Simulation summary

- ordered Ge0.5Si0.5O2 (space group P321): PBEsol (remark: doubtful) hole effective mass m_h* harmonically averaged over directions 2.158 mₑ
- Y2CdSe4 (yttrium cadmium selenide) (space group Fd-3m), under 0.5 GPa: LDA hole effective mass m_h* harmonically averaged over directions 0.288 mₑ
- monoclinic hafnium oxide, biaxial ε_∥ = -3%, (100) plane: PBE (remark: doubtful) hole effective mass m_h* harmonically averaged over directions 2.680 mₑ
- Na3CuO3 (sodium copper oxide) (space group P4_2/mnm), biaxial ε_∥ = -1.5%, (110) plane: PBEsol (remark: doubtful) hole effective mass m_h* harmonically averaged over directions 7.779 mₑ
- GaNO4 (space group I-4): PBEsol (remark: doubtful) hole effective mass m_h* harmonically averaged over directions 2.829 mₑ
- octalithium plumbate (space group R-3): r2SCAN (remark: doubtful) hole effective mass m_h* harmonically averaged over directions 1.586 mₑ
- Zr2PbSiO8 (space group I-4): PBE (remark: doubtful) hole effective mass m_h* harmonically averaged over directions 2.764 mₑ
- cubic double perovskite BYNO, +1.5% [111] uniaxial strain: PW91 (remark: doubtful) hole effective mass m_h* harmonically averaged over directions 1.446 mₑ
- Sr3GeS (space group P3m1), in the unit cell of Sr3GeSe: PBEsol (remark: doubtful) hole effective mass m_h* harmonically averaged over directions 0.533 mₑ
- Ba2ScNbO6 (barium scandium niobium oxide) (space group P4/mmm): PBE (remark: doubtful) hole effective mass m_h* harmonically averaged over directions 1.709 mₑ
- lanthanum niobate (space group P-4m2): optB86b-vdW hole effective mass m_h* harmonically averaged over directions 6.883 mₑ
- Zr2SiN4 (space group Pm): revTPSS (remark: doubtful) hole effective mass m_h* harmonically averaged over directions 1.875 mₑ
- AlInO3 (aluminum indium oxide) (space group R32): PBE (remark: doubtful) hole effective mass m_h* harmonically averaged over directions 1.709 mₑ
- Y2Ga3AlN6 (yttrium gallium aluminum nitride) (space group Cm): AM05 hole effective mass m_h* harmonically averaged over directions 1.228 mₑ
- Ba2HfZrO6 (barium hafnium zirconium oxide) (space group Fm-3m), under 3 GPa: LAK (remark: doubtful) hole effective mass m_h* harmonically averaged over directions 1.292 mₑ
- rhombohedral bismuth ferrite, under biaxial strain of +2.25% in the (0001) plane, other dimensions fixed: r2SCAN (remark: doubtful) hole effective mass m_h* harmonically averaged over directions 1.530 mₑ